Formula  Space group  Functional  V/N [Å^3/atom]
BiInF<sub>8</sub>  C2/m, monoclinic  HSE06+D3  18.2